Sn₂Ge₅Si (space group P3m1, #156) was studied in PBE, where its atomic volume equals 27 Å³ per atom.